Formula, System, Method, Remark, d_min(O_ads-Ta_surf) [angstrom]
RuO4 at bare θ-TaN(0001) with Ta termination, molecularly adsorbed at 1.12 per nm², rev-vdW-DF2, "partly dissociated, with a bond stretched by over 18%; the surface is metastable, as it has a lower form; at best metastable, as a reacted form is lower in r2SCAN+rVV10", 2.13